Computed values

Calculations on PbSO in P213 with DFT-PBEsol (remark: doubtful: the average over energy may be far from the value at the Fermi level itself, and can even change the other way) yield a DOS near EF (about ±0.4 eV) of 0.586 states/eV per atom. With WC, we obtain for SnSc10SiSe8 in P4/m a DOS near EF (about ±0.4 eV) of 0.505 states/eV per atom.